Calculated properties

[HSE06] sapphire (Al2O3), Co_Al, charge +1, spin 1/2, about C3 symmetry, nucleus: Co with 6 O at 1.86 to 1.90 Å, part of the defect and with the most spin (remark: transition-metal guests' couplings missed their lab check; the orbital term is left out, and may be large): ⁵⁹Co HFC principal value A_ii of least magnitude = 182 MHz, principal component of A(⁵⁹Co) with intermediate magnitude = -249 MHz, cobalt-59 hyperfine interaction tensor eigenvalue of greatest magnitude = -249 MHz, cobalt-59 Fermi contact coupling due to core polarisation = -283 MHz